Al$_{5}$NP$_{4}$ in #82
functional: HSE06
heat of formation: -0.8 eV atom⁻¹

La$_{6}$Co$_{2}$Ni in #162
functional: mBEEF
remark: doubtful: it includes the strain energy of another functional's geometry
heat of formation: -0.1 eV atom⁻¹